Calculated properties

| compound | symmetry | case | theory | remark | result |
|---|---|---|---|---|---|
| cubic Y2O3 | - | complex formed by an Y vacancy defect and a Ge dopant on an Y site, charge -1, spin 1/2, on the Y site with 6 O at a mean 2.28 Å and the Y site with 6 O at a mean 2.28 Å, about C1 symmetry, nucleus: Y with 6 O at 2.20 to 2.49 Å, 2.21 Å from the atom with the most spin | DD-PBE0 on HSE06 geometries | this charge is never the stable one; the isotropic part lacks core polarization | isotropic ⁸⁹Y hyperfine coupling a 8.72 MHz; axial ⁸⁹Y hyperfine coupling b (A∥ = a + 2b) -0.11 MHz |
| amorphous HfO2 layer between (001)-oriented TiN electrodes | - | Ti vacancy (in the electrode's outer plane; nearest its centre are N at 2.2 Å, N at 2.2 Å and N at 2.2 Å) in a stack | PBEsol on r2SCAN geometries | atoms' shifts narrowly missed their lab check; one small model of the interface; the stack has a lower, rebuilt form | initial-state N 1s binding-energy shift caused by the defect (mean over 2 atoms 2.2 Å from the defect's centre, the lower in value of 2 sorts there) -0.65 eV; initial-state N 1s binding-energy shift caused by the defect (mean over 2 atoms 2.2 Å from the defect's centre, the higher in value of 2 sorts there) -0.55 eV; initial-state N 1s binding-energy shift caused by the defect (one atom 2.3 Å from the defect's centre) -0.56 eV; initial-state O 1s binding-energy shift caused by the defect (one atom 2.3 Å from the defect's centre) -0.81 eV; initial-state Ti 2p binding-energy shift caused by the defect (one atom 2.7 Å from the defect's centre) 0.20 eV; initial-state Ti 2p binding-energy shift caused by the defect (one atom 2.8 Å from the defect's centre) 0.15 eV |
| β-Si3N4 | - | complex formed by interstitial O and interstitial O, total magnetic moment 1 μB for q = -1 and 0 μB for q = -2 | HSE06 + one-dimensional multiphonon theory | from an extrapolated curve; other routes probably dominate; such values missed their lab check badly, and real capture can be far faster | direct multiphonon capture cross-section at 300 K (hole capture at charge -2) 3.1e-15 cm²; direct multiphonon capture cross-section at 150 K (hole capture at charge -2) 3.6e-15 cm²; direct multiphonon capture cross-section at 450 K (hole capture at charge -2) 3.7e-15 cm²; direct multiphonon capture coefficient at 300 K (hole capture at charge -2) 3.6e-08 cm³/s; activation energy of the capture cross-section near 300 K (hole capture at charge -2) 0.01 eV |
| α-Al2O3 | R-3c | C on Al's site next to Si on Al's site, charge -1, spin 1/2, about C1 symmetry, nucleus: O with 1 Si at 1.63 Å and 2 Al at 1.84 to 1.85 Å, 2.48 Å from the atom with the most spin | DD-PBE0 on HSE06 geometries | - | isotropic ¹⁷O hyperfine coupling a -8.53 MHz; axial ¹⁷O hyperfine coupling b (A∥ = a + 2b) -3.64 MHz; quadrupole coupling eQVzz/h of ¹⁷O 4.68 MHz; net spin on the atom (in its Voronoi cell) 0.019 electrons |